ordered GaP0.5As0.5 in P-4m2, lattice parameters set to In2PAs values; PBEsol (remark: without LO-TO splitting); highest-frequency Γ mode without LO–TO splitting: 244 cm-1
HgZnSeTe in R3m, -3% uniaxial strain along [0001]; MACE-MPA-0 (machine-learned potential); E(ε) − E(0): 5.050 meV/atom; uniaxial stress (tension positive): -1.743 GPa